Simulation summary

Calculations on acetylacetone (enol) adsorbed on clean (110) facet of W (1.13 nm² cell, gas at 10 Pa) with transition-state theory on optB88-vdW//r2SCAN+rVV10 (remark: not checked against measurements) yield a lg θ_eq for molecular adsorption at 250 °C, with no reactions considered of 0.0.
With rev-vdW-DF2, we obtain for CH2NH2* on Co(0001) (remark: this method missed its lab check) a ΔE_form with CH4, NH3 and H2 gases as the energy reference of 0.57 eV.
Calculations on an O atom (bonded to 3 In at 2.07 to 2.13 Å) in amorphous indium gallium zinc oxide with an atomic ratio of In:Ga:Zn = 1:1:2 (defect-free, quenched sample 2) with HSE06 on r2SCAN geometries (remark: such values missed their lab check; a learned potential made the glass) yield a C_Q(¹⁷O) of 2.92 MHz.
Calculations on the gas-phase reaction BH2Et → BHEt + H with ωB97M(2)//PBE0-D3(BJ) (remark: not checked against measurements) yield a bond dissociation enthalpy (BDE) at 298 K of 435.9 kJ mol⁻¹.
Calculations on the reaction SiH2(g) → SiH2* (addition to dangling bonds; the Si atom bridges the two sites) at two bonded surface atoms (bare Si and bare Si) on otherwise H-saturated Si(110) (1.25 nm² cell) with HSE06-D3(BJ)//r2SCAN+rVV10 (remark: not checked against measurements; a structure isn't fully relaxed) yield an energy of the product relative to the separated reactants of -3.48 eV.
Calculations on an isolated neutral Cd–Cs atom pair (lowest electronic state found, relative to the separate atoms) with scalar-relativistic Hartree-Fock (remark: not checked against measurements) yield an interaction potential at an internuclear distance of 3.75 Å of 0.225 eV.
With r2SCAN with semicore states, we obtain for a Zn atom (bonded to 5 O at 1.98 to 2.25 Å) in amorphous indium gallium zinc oxide with an atomic ratio of In:Ga:Zn = 1:1:4 (defect-free, quenched sample 4) (remark: such values missed their lab check; a learned potential made the glass) a C_Q (e²qQ/h) of ⁶⁷Zn of 31.1 MHz.
With GGA-PBEsol, we obtain for sphalerite-structure GaN:(Mg,Nb) with 4.17 at.% Mg and 2.08 at.% Nb relative to all cations (stress-free, one quasi-random Ga45Mg2NbN48 cell) (remark: not checked against measurements) a cell parameter a of 4.514 angstrom.
With r2SCAN+rVV10, we obtain for the reaction WCl5 → WCl4* + Cl* on OH-terminated amorphous HfO2 (6.7 OH nm⁻²) (1.19 nm² cell) (remark: one patch of a glass that a learned potential made; other bonds change too) an interatomic distance across the newly formed W–O bond in the relaxed product of 1.70 angstrom and an interatomic distance across the newly formed Cl–Hf bond in the relaxed product of 2.56 angstrom.
Calculations on the gas-phase ion-pair formation e⁻ + Nb(NtBu)F3 → NbF3⁻ + NtBu⁺ (rearranged) + e⁻ with ωB97M-V//ωB97X-D3(BJ) (remark: not checked against measurements; a ground state's spin is unsure) yield a thermochemical threshold at 0 K of 10.45 eV.
With r2SCAN meta-GGA, we obtain for an N dangling bond bonded to three Ga in the Si3N4/GaN(1-100) interfacial region (1.0 Å into the GaN from interface 2, total charge 0, reaction: N• + H2 → N-H + H) (remark: one path at one site in one model; not checked against measurements) a final-state energy relative to the isolated neutral dangling bond and gas-phase H2 of 0.01 eV and an asymptotic reaction energy (separated reactants to separated products) of 0.07 eV.
With rev-vdW-DF2//r2SCAN+rVV10, we obtain for the reaction [C4H9S]* + TaCl5 → Cl* + [C4H9S]TaCl4 at a full inhibitor layer of butanethiol (bound by BuSH → C4H9S* + ½ H2; 5.9 per nm²) on clean (110) facet of Mo (1.54 nm² cell) (remark: not checked against measurements; an inhibitor lifts off the surface, over an unknown barrier; includes a rearrangement of the surface; the top may be a constrained point on the way into the layer) an E_TS relative to the separated reactants of 1.45 eV.